O_i in low-density a-InGaZnO4 (ρ = 5.24 g/cm³), at a site where it rests at charge 0 as a peroxide ion, with O bonded to Ga at 1.93 Å, In at 2.14 Å, and O bonded to In at 2.24 Å, Zn at 2.31 Å, In at 2.31 Å; HSE06 hybrid DFT (remark: a learned potential made the glass; not checked against measurements, and a related check on crystals missed; a single hole may be bound too weakly; one site in one model); (0/-1) thermodynamic transition level below the conduction band edge: 0.49 eV; (-1/-2) thermodynamic transition level below the conduction band edge: 1.03 eV; (0/-1) thermodynamic transition level above the valence band edge: 1.93 eV; (-1/-2) thermodynamic transition level above the valence band edge: 1.39 eV